* rhombohedral LuPb2SbO6 [R-3]: HSE06 hybrid DFT calculated lowest direct bandgap 4.01 eV
* orthorhombic KN3H2 [Cmme]: r2SCAN meta-GGA calculated energy band gap 1.65 eV
* rhombohedral FeBiCsI7 [R3m]: GGA-PBE site magnetic moment (max.) 3.48 μ_B, saturation magnetization 0.00 T, energy of the lowest non-ferromagnetic order relative to the ferromagnetic state -10 meV per magnetic atom
* cubic Ni4MnGe [F-43m]: r²SCAN+rVV10 volume per atom 11.9 Å3/atom
* inverse Heusler CoMn2Sb: r2SCAN meta-GGA volumetric mass density 8.36 g/cm^3, cohesive energy (E_coh) 3.41 eV per atom, N(EF) 0.43 per eV per atom
* cubic FeLu2P2 [Pn-3m]: GGA-PBE volumetric mass density 8.02 g/cm^3, energy above the convex hull of competing phases 498 meV atom⁻¹, cohesive energy (E_coh) 4.81 eV per atom, N(EF) 0.38 per eV per atom
* NaAsSeS [Pm]: rev-vdW-DF2 E_form -0.61 eV per atom
* rhombohedral HfMgN2 [R-3m]: r2SCAN meta-GGA volume per atom 11.2 Å3/atom